{"formula": "Ga3B2NP4", "sg": "R3m", "case": "+4.5% shear strain between [0001] and [11-20]", "xc": "LDA", "calculated energy band gap [eV]": 0.00}